DFT results

formula, symmetry, system, method, remark, electron effective mass [electron masses]
NbV₃O₁₀, "P1, #1", -, mBEEF, -, 1.92
In₄Se₃S, -, 2D sheet, rSCAN, -, 0.21
BaRhO6I, P312, -, GGA-PBEsol, doubtful, 1.24
Pb₂CdSSe₂, "Imm2, #44", -, GGA-PBEsol, doubtful: the gap is so narrow that the bands may be inverted, 0.17
Re2SeTe3, P-1, "sheet, 1 layer", BEEF-vdW, -, 1.43
KRb4AuO2Te, P4/mmm, -, OFR2, -, 0.91
CuAgB₂C₈N₈, "F4̄3m, #216", -, WC, -, 4.96
Cd₄ZnSe₂S₃, "P1, #1", -, PBEsol+D3(BJ), -, 0.10
ZrPt₂S₂Se₄, "Cm, #8", -, r2SCAN+D3(BJ), -, 0.43
YBiO₄, "I4₁/amd, #141", -, r2SCAN meta-GGA, -, 0.29
Mg₂Hg₄S₂Te₃Se, "P1, #1", -, r2SCAN meta-GGA, -, 0.07
Sn5S8Se2, C2/m, -, r2SCAN+D3(BJ), "doubtful: the k-points may have missed a band edge, or a crossing of bands", 0.42
Zn₆SnO₈, "Fm3̄m, #225", -, AM05, -, 0.20
Lu₅ScIrO₁₂, "P1, #1", -, GGA-PBEsol, doubtful: the gap is so narrow that the bands may be inverted, 1.32
CsCuS, "Cmcm, #63", -, r2SCAN+SOC, -, 0.41
ScTlGeCl₆, "P312, #149", -, r2SCAN meta-GGA, doubtful, 3.79